Simulation summary

Within hybrid DFT (HSE06), Si at the Zn position in cubic zinc monosulfide (1 of 16 replaced) is found to have a calculated E_gap (HOMO-LUMO) of 1.829 eV.
Within SG4, antiperovskite SnCa3O is found to have a calculated E_gap (HOMO-LUMO) of 0.000 eV.
Cl substituting for Te (site 1 of 2) in Sb4Te2Se (C2/m) (1 in 12) was studied in rVV10, where its calculated E_gap (HOMO-LUMO) equals 0.000 eV.
Cd at the In position (4-fold site) in magnesium zinc indium oxide MgZnIn4O8 (R3m) (with 12.5% cadmium) was studied in B3LYP, where its calculated E_gap (HOMO-LUMO) equals 0.000 eV, its net spin magnetisation per cell equals 1 μB and its largest atomic spin magnetic moment equals 0.174 μB.